Ni2Ti4O (#227); r2SCAN; Ti RMS displacement per axis at 0 K: 0.041 Å; Ni RMS displacement per axis at 0 K: 0.042 Å; O RMS displacement per axis at 0 K: 0.051 Å